DFT-r2SCAN predicts that an In atom (bonded to 6 O; 2.75 Å from the defect) (the lower in coupling of 2 such) at interstitial H (charge -1; as a hydroxyl; nearest metals In at 2.4 Å, In at 2.7 Å, In at 2.7 Å, In at 2.8 Å and Zn at 2.8 Å) in In-Zn-O in the amorphous phase (In:Zn at. ratio 2:1) (remark: such values missed their lab check, which had only other elements; a learned potential made the glass; the structure isn't a minimum in HSE06; it may ionize in a larger cell; metals trap two of the electrons, and in HSE06 such forms are almost never as stable as charge +1) has a quadrupole coupling C_Q of ¹¹⁵In of -174 MHz and a field-gradient asymmetry η of 0.53.
HSE06 on r²SCAN geometries gives an In atom (bonded to 5 O; to 6 O without the defect; 2.65 Å from the defect) at an O vacancy (charge +2; the missing O was bonded to 4 In; nearest metals In at 2.2 Å, In at 2.5 Å, In at 2.6 Å, In at 2.7 Å and In at 3.1 Å) in amorphous mixed oxide of indium, gallium and zinc in the atomic proportions 3:1:1 (remark: such values missed their lab check, which had only other elements; a learned potential made the glass; the sign means little, as η is near 1) a quadrupole coupling C_Q of ¹¹⁵In of 214 MHz.